Computed values

We ran DFT-LDA on Pb4Sn4S4TeSe3 [I4/mmm] and found that its ρ_calc is 7.161 g cm⁻³, its average nearest-neighbor distance ⟨dNN⟩ is 2.937 Å, its unit-cell parameter a is 8.369 Å, its lattice parameter c is 11.89 Å, its mean bond length at the Se site for 6-fold coordination is 2.943 Å and its mean bond length at the Te site for 6-fold coordination is 3.028 Å.
When monoclinic ordered Al0.125In0.125Ga0.75As [#6] is calculated with DFT (PBE), the ρ_calc is 4.931 g cm⁻³, the average nearest-neighbor distance ⟨dNN⟩ is 2.492 Å, the unit-cell parameter a is 7.100 Å, the cell length b is 4.104 Å, the lattice parameter c is 13.61 Å and the β (conventional cell) is 100.1 °.
We ran DFT (PBE) on cubic ordered Cs0.25K0.75Cl [#221] and found that its ρ_calc is 2.269 g cm⁻³, its average nearest-neighbor distance ⟨dNN⟩ is 3.298 Å, its unit-cell parameter a is 6.595 Å, its mean bond length at the K site for 6-fold coordination is 3.298 Å and its mean bond length at the Cs site for 6-fold coordination is 3.298 Å.
When tetragonal ordered Zr0.25Ti0.75Li [#107] is calculated with DFT (PBEsol), the ρ_calc is 2.895 g cm⁻³, the average nearest-neighbor distance ⟨dNN⟩ is 2.823 Å, the unit-cell parameter a is 4.059 Å, the lattice parameter c is 18.28 Å, the mean bond length at the Zr site for 12-fold coordination is 2.966 Å and the mean bond length at the Ti site for 12-fold coordination is 2.944 Å.
We ran DFT (PBE) on In4PN3 [P-43m] and found that its ρ_calc is 6.012 g cm⁻³, its average nearest-neighbor distance ⟨dNN⟩ is 2.262 Å, its unit-cell parameter a is 5.278 Å, its mean bond length at the P site for 4-fold coordination is 2.459 Å and its mean bond length at the N site for 4-fold coordination is 2.234 Å.
When CdHgTeSe [Pm] is calculated with DFT (PBEsol), the ρ_calc is 6.851 g cm⁻³, the average nearest-neighbor distance ⟨dNN⟩ is 2.694 Å, the mean bond length at the Te site for 4-fold coordination is 2.806 Å and the mean bond length at the Se site for 4-fold coordination is 2.666 Å.
When orthorhombic CaZn2Cu3 [#65] is calculated with DFT (PBEsol), the ρ_calc is 6.498 g cm⁻³, the average nearest-neighbor distance ⟨dNN⟩ is 2.578 Å, the unit-cell parameter a is 5.184 Å, the cell length b is 8.751 Å, the lattice parameter c is 4.072 Å and the mean bond length at the Zn site for 6-fold coordination is 2.536 Å.
When GeSiS4 [I-4] is calculated with r2SCAN meta-GGA, the ρ_calc is 2.731 g cm⁻³, the average nearest-neighbor distance ⟨dNN⟩ is 2.148 Å, the unit-cell parameter a is 5.610 Å, the lattice parameter c is 8.845 Å and the mean bond length at the S site for 2-fold coordination is 2.182 Å.
When AlIn3Sb2As2 [Cmm2] is calculated with DFT (PBEsol), the ρ_calc is 5.305 g cm⁻³, the average nearest-neighbor distance ⟨dNN⟩ is 2.609 Å, the unit-cell parameter a is 8.741 Å, the cell length b is 8.809 Å, the lattice parameter c is 6.218 Å and the mean bond length at the As site for 4-fold coordination is 2.628 Å.
We ran DFT (PBE) on BaSrO2 [P4/mmm] and found that its ρ_calc is 5.368 g cm⁻³, its average nearest-neighbor distance ⟨dNN⟩ is 2.706 Å, its mean bond length at the Ba site for 6-fold coordination is 2.709 Å and its mean bond length at the Sr site for 6-fold coordination is 2.709 Å.
We ran DFT (PBE) on trigonal Ba2TiVS6 [#164] and found that its ρ_calc is 4.161 g cm⁻³, its average nearest-neighbor distance ⟨dNN⟩ is 2.589 Å, its unit-cell parameter a is 6.787 Å, its lattice parameter c is 5.661 Å, its mean bond length at the Ti site for 6-fold coordination is 2.428 Å and its mean bond length at the V site for 6-fold coordination is 2.383 Å.
When cubic ordered Al0.75Ga0.25P [#215] is calculated with DFT (PBEsol), the ρ_calc is 2.796 g cm⁻³, the average nearest-neighbor distance ⟨dNN⟩ is 2.365 Å, the unit-cell parameter a is 5.463 Å, the mean bond length at the Al site for 4-fold coordination is 2.366 Å and the mean bond length at the Ga site for 4-fold coordination is 2.364 Å.
We ran DFT (PBE) on orthorhombic Mg3Sn [#65] and found that its ρ_calc is 3.417 g cm⁻³, its average nearest-neighbor distance ⟨dNN⟩ is 3.170 Å, its unit-cell parameter a is 6.341 Å, its cell length b is 8.862 Å, its lattice parameter c is 3.315 Å and its mean bond length at the Mg site for 12-fold coordination is 3.207 Å.
When tetragonal ordered Cs0.25K0.5Rb0.25I0.5Br0.5 [#119] is calculated with DFT (PBE), the ρ_calc is 3.079 g cm⁻³, the average nearest-neighbor distance ⟨dNN⟩ is 3.498 Å, the unit-cell parameter a is 7.316 Å, the lattice parameter c is 14.31 Å, the mean bond length at the Rb site for 6-fold coordination is 3.664 Å and the mean bond length at the K site for 6-fold coordination is 3.588 Å.
We ran DFT (PBEsol) on hexagonal HfCoB [#189] and found that its ρ_calc is 12.00 g cm⁻³, its average nearest-neighbor distance ⟨dNN⟩ is 2.304 Å, its unit-cell parameter a is 6.010 Å, its lattice parameter c is 3.295 Å and its mean bond length at the Co site for 12-fold coordination is 2.513 Å.
We ran DFT (PBE) on monoclinic Al3Sc4N7 [#12] and found that its ρ_calc is 4.143 g cm⁻³, its average nearest-neighbor distance ⟨dNN⟩ is 2.119 Å, its unit-cell parameter a is 10.14 Å, its cell length b is 3.068 Å, its lattice parameter c is 9.301 Å and its β (conventional cell) is 96.16 °.